First-principles data

At the DFT (PBEsol) level, the (110) surface of Pb4TeSSe2 (P4mm) (12.3 Å film) shows a surface energy of 0.19 J/m2.
At the DFT (PBEsol) level, zinc incorporated on the boron sublattice (site 2 of 8) in B12GeC2 (Cm) (on 1 of 24 sublattice sites) shows a lattice constant a of 9.111 Å, a lattice constant b of 5.769 Å, a lattice constant c of 5.626 Å, a mean distance from the doped site to its 6 nearest neighbours of 2.164 Å and a change in volume per atom of 3.417 %.
According to DFT (PBE), a (010)-oriented PtGe<sub>2</sub> surface (Pnnm) (thickness t = 15.5 Å) has a surface energy of 1.08 J/m2.
According to DFT (PBEsol), Sc<sub>3</sub>InAl<sub>2</sub>N<sub>6</sub> (Cm) (remark: doubtful) has a mean electronic relative permittivity of 8.568 and a long-wavelength refractive index (mean over directions) of 2.927.
At the PBE+D3(BJ) level, BiSbTe3 (R3m) shows a formation energy of -0.17 eV/atom.
According to DFT (PBEsol), a substitutional N dopant (N<sub>C</sub>) in a sheet of C (substituted fraction x = 1/32) (remark: doubtful) has a work function of 3.55 eV.
At the DFT-LDA level, a neutral Ga vacancy (V<sub>Ga</sub>) in ZnGaPS (R3m) (supercell of 28 atoms) (remark: doubtful: the moment doesn't fit the electron count, so bands are partly filled on this k-mesh) shows a net spin moment of the cell of 0.710 μB and a largest spin moment on one atom of 0.069 μB.
According to DFT (PBE), a (100)-oriented TaVP<sub>2</sub> surface (Imm2) (thickness t = 8.1 Å) has a surface energy of 2.70 J/m2.
At the HSE06 hybrid DFT level, a (100)-oriented ZrTiO<sub>4</sub> surface (I-4m2) (thickness t = 3.9 Å) shows an electron affinity of 2.90 eV.
At the DFT (PBEsol) level, a (010)-oriented HfTiSi<sub>2</sub> surface (P2<sub>1</sub>/m) (thickness t = 3.7 Å) shows a density of states within about 0.2 eV of the Fermi level of 0.745 states/eV per atom.
At the rev-vdW-DF2 level, a S-on-Se substitution (S<sub>Se</sub>) (site 4 of 4) in NbWMo<sub>2</sub>Se<sub>8</sub> (P-6m2) (substituted fraction x = 1/24) shows a substitution energy of -0.56 eV.
At the DFT (PBEsol) level, Ta<sub>2</sub>N<sub>2</sub>SeS (P4mm) shows a density of 10.57 g/cm³, a mean distance to the nearest neighbour of 2.301 Å, a mean distance from S to its 13 nearest neighbours of 2.877 Å and a mean distance from Se to its 13 nearest neighbours of 2.887 Å.